First-principles data

zinc-blende gallium(III) arsenide, Co-for-Ga substitution, charge -1, spin 3/2, about Td symmetry, nucleus: Ga with 4 As at 2.45 to 2.46 Å, 6.94 Å from the atom with the most spin, mean of 12 alike | HSE06 (remark: the isotropic part lacks core polarization) | ⁶⁹Ga principal hyperfine coupling constant (smallest in magnitude): -0.46 MHz | middle principal value of A(⁶⁹Ga) by magnitude: -0.60 MHz | gallium-69 hyperfine parameter along the principal axis of strongest coupling: -0.63 MHz
planar-constrained hexagonal h-GaN with 4.17% of the cations replaced by Mg and 4.17% by Ge, σ = 0, single SQS configuration, Ga₄₄Mg₂Ge₂N₄₈ | r²SCAN (remark: not checked against measurements) | energy relative to the wurtzite phase: 475.4 meV per formula unit
amorphous In-Ga oxide (In:Ga = 2:1), In atom (bonded to 5 O at 2.05 to 2.49 Å), defect-free, quenched sample 6 | HSE06 on r²SCAN geometries (remark: such values missed their lab check, which had only other elements; a learned potential made the glass) | ¹¹⁵In nuclear quadrupole coupling constant (C_Q): 182 MHz
monoclinic HfO2 (P21/c), Y on Hf's site next to interstitial Li, charge -1, spin 1/2, about C1 symmetry, nucleus: Hf with 7 O at 2.05 to 2.23 Å, 3.31 Å from the atom with the most spin | HSE06 (remark: hardly checked against measurements for such a metal; this charge is never the stable one; the orbital term is left out, and may be large; the isotropic part lacks core polarization) | ¹⁷⁷Hf Fermi contact hyperfine interaction: 16.7 MHz | dipolar ¹⁷⁷Hf hyperfine coupling constant T (A∥ = a_iso + 2T): -0.85 MHz
gaseous TiCp(NH2)2, name: diamido(cyclopentadienyl)titanium | binary-encounter-Bethe (BEB) theory on G0W0 levels//ωB97X-D3(BJ) (remark: not checked against measurements) | total ionisation cross section σ_ion for 8 eV electrons: 0.115 Å² | total ionisation cross section σ_ion for 10 eV electrons: 0.829 Å² | total ionisation cross section σ_ion for 12 eV electrons: 2.20 Å² | total ionisation cross section σ_ion for 15 eV electrons: 4.81 Å² | total ionisation cross section σ_ion for 20 eV electrons: 9.54 Å² | total ionisation cross section σ_ion for 30 eV electrons: 16.1 Å²
tetragonal niobium monoarsenide (I4₁md), free-standing 1.13 nm thick (112) film, 10 atomic planes, different top and bottom terminations (top: Nb), ordered array of 3.2 Cl adatoms per nm² on the upper surface | r²SCAN (remark: this method missed its lab check on elements' work functions; magnetic here, unlike the bulk, perhaps spuriously) | work function Φ averaged over both faces: 4.59 eV
ZnF₂(110) with an extra ZnF₂ formula unit, ligand transfer F* + BCl3 → Cl* + BFCl2, which hands Cl to the added Zn atom (originally bonded to 5 F), A = 1.65 nm² per surface cell | r²SCAN+rVV10 (remark: this method missed its lab check on barriers) | activation energy from the adsorbed state: 0.19 eV | ETS relative to the separated reactants: -1.37 eV | activation energy of the reverse reaction, measured from the adsorbed products: 0.07 eV
copper at the Σ5 (210)[001] symmetric tilt grain boundary in bcc tungsten, 1 solute atom per 0.90 nm² | r²SCAN (remark: this method missed its lab check) | energy change on moving the solute from a substitutional site in bulk W to the most stable segregation site: -1.68 eV
Ga at the coincidence interface of Mo(001) with TiN(001), substituting for Mo 1.6 Å from the interface plane, one solute atom per 0.79 nm², matched at 8:9 surface cells, rotated by 45°, TiN strained by -0.7% and -0.7% | r²SCAN (remark: not checked against measurements; an idealized interface, with no sites tried inside the TiN) | ΔE_seg (bulk Mo substitutional reference, negative = exothermic segregation): -0.76 eV
Ga vacancy in the interface region of an Al₂O₃ overlayer on Ga-terminated GaAs(001), at 0.8 Å into GaAs off interface 1, the cation-terminated GaAs (001) upper face bordering Al₂O₃, with bonds to 2 As and 2 O | TASK (remark: one site in one model; one charge is only metastable; includes a wider rearrangement of the stack; not converged with the cell's size; the same calculation in HSE06 missed its lab check) | Et − Ev (+1/0), GaAs: -0.06 eV | Et − Ev (+1/-1), GaAs: -0.14 eV
Hf (P63/mmc), Cl trapped at a vacancy, Cl next to 5 Hf | RPBE on rescaled r²SCAN geometries (remark: not checked against measurements) | binding energy of interstitial chlorine to the vacancy excluding ZPE (positive for attraction): 1.15 eV | Eb(Cl–vacancy) for interstitial Cl (positive = bound, incl. r²SCAN ZPE): 1.17 eV
MgZn7Se8 (F-43m), Hf on Mg's site, an ordered alloy | DD-RSH-CAM (remark: spin-orbit coupling matters here, and is left out; less sure for a partly filled d or f shell) | ε(2+/+) − Ev: 2.13 eV | Ec − ε(2+/+): 1.07 eV | ε(+/0) − Ev: 3.09 eV | donor ionization energy (+/0): 0.11 eV
amorphous In-Ga oxide (In:Ga = 1:2), In atom (bonded to 6 O; 2.80 Å from the defect) at interstitial H (charge +1; as a hydroxyl; nearest metals Ga at 2.4 Å, Ga at 2.5 Å, In at 2.5 Å, Ga at 2.6 Å and In at 2.8 Å) | LAK on r²SCAN geometries (remark: such values missed their lab check, which had only other elements; a learned potential made the glass) | ¹¹⁵In nuclear quadrupole coupling constant (C_Q): 235 MHz
wurtzite gallium(III) nitride (P6₃mc), F-for-N substitution next to a Mn-for-Ga substitution, charge +1, spin 5/2, about Cs symmetry, nucleus: Ga with 4 N at 1.90 to 1.97 Å, 3.2 Å from the atom with the most spin, mean of 2 alike | HSE06 (remark: the isotropic part lacks core polarization) | ⁶⁹Ga principal hyperfine coupling constant (smallest in magnitude): 9.77 MHz | middle principal value of A(⁶⁹Ga) by magnitude: 10.5 MHz | gallium-69 hyperfine parameter along the principal axis of strongest coupling: 12.3 MHz
non-crystalline In-Ga oxide of metal composition In:Ga = 1:5, mean spectrum of 8 random O atoms, defect-free, melt-quenched sample 1, broadened by 1 eV, energy scale aligned to the experimental peak of ZnO | r²SCAN with half a core hole (remark: not checked against measurements; a learned potential made the glass) | O K-edge absorption cross section at the 1st of 2 peaks: 1.05 Mb | O K-edge absorption cross section at the 2nd of 2 peaks: 0.90 Mb
quartz-type germanium oxide, Si-for-Ge substitution next to an Y-for-Ge substitution, charge -1, C1 symmetry, atom: the defect's Si, with 4 O as neighbours | r²SCAN (remark: the structure may be metastable in r2SCAN) | on-site force constant along the stiffest axis (all other atoms fixed): 54.1 eV/Å² | middle eigenvalue of the on-site force-constant matrix with all other atoms held fixed: 42.7 eV/Å² | smallest eigenvalue of the on-site force-constant matrix with all other atoms held fixed: 39.6 eV/Å²